DFT results

When a free-standing (001) film of 6 cation layers cut from polar orthorhombic (Pca21) Hf0.5Zr0.5O2 (polar axis c, Hf and Zr in alternate planes, 1×2 cell, with 2 × (OH⁻ added on the positive face and H⁺ added on the negative face), doped with 1 La for Hf and 1 F for O per 53 Å² cell, dopants in the outermost cation layer at the polarization's negative face) is calculated with one-shot HSE06 on r2SCAN+rVV10 orbitals and geometries (remark: not checked against measurements), the energy of solution of La from hexagonal La₂O₃ and HF, releasing monoclinic HfO₂ and H₂O is -2.687 eV per La.

When a freestanding ZrO₂ membrane with (001) faces and 6 cation layers, derived from the monoclinic P21/c polymorph (2×1 cell with bare faces: 1 La substituted for Zr, 1 H_i, 54 Å² cell, dopant layer = outermost cation layer) is calculated with r2SCAN on r2SCAN+rVV10 geometries (remark: not checked against measurements), the solution energy relative to hexagonal La₂O₃, H₂O and monoclinic ZrO₂ is -1.903 eV per La and the change in the vacuum level difference across the slab relative to the undoped slab (surface closer to the dopants minus surface farther away) is -1.06 eV.

We ran r2SCAN on r2SCAN+rVV10 geometries on a free-standing (001) film of 6 cation layers cut from antipolar orthorhombic (Pbca) HfO2 (indexed on a 10.0 × 5.2 × 5.0 Å cell, bare, doped with 1 La for Hf and 1 interstitial H per 52 Å² cell, dopants in the middle layers) (remark: not checked against measurements; includes a rearrangement of a face) and found that its solution energy relative to hexagonal La₂O₃, H₂O and monoclinic HfO₂ is 0.503 eV per La and its vacuum-level step change abs(ΔE_vac(doped) − ΔE_vac(undoped)) is 0.97 eV.